DFT results

Formula, Symmetry, System, Theory, Remark, Result
hexagonal WS₂, "P6₃/mmc, No. 194", +1.5% biaxial strain in the (0001) plane, GFN1-xTB (tight binding), -, strain energy per atom 5.535 meV/atom; mean biaxial stress (tension positive) 3.380 GPa
rhombohedral GeTe, -, -, DFT (LDA), -, calculated direct band gap 0.536 eV
tetragonal ZrPbN₂, "P4/nmm, No. 129", -, vdW-DF, -, electron band mass 0.24 m₀
tetragonal TaInSn₂O₆, "P4/mmm, No. 123", -, DFT (PBE), without LO-TO splitting, highest optical phonon frequency at Γ 739 cm^-1
ilmenite NaSbO3, R-3, +0.5% biaxial strain in the (0001) plane, DFT (LDA), -, strain energy per atom 0.572 meV/atom; mean biaxial stress (tension positive) 1.450 GPa
cubic Rh₄CuCoO₈, "F4̄3m, No. 216", -, DFT (PBEsol), -, maximum site-projected spin moment 2.292 μ_B
rhombohedral Cd₅STe₄, "R3m, No. 160", +1.6% uniaxial strain along [11-20], DFT (PBEsol), doubtful: the gap is so narrow that the bands may be inverted, electron band mass 0.05 m₀
orthorhombic Ti₂LaKO₆, "Amm2, No. 38", -, MACE-MPA-0+D3(BJ) (machine-learned potential), doubtful; without LO-TO splitting, highest optical phonon frequency at Γ 760 cm^-1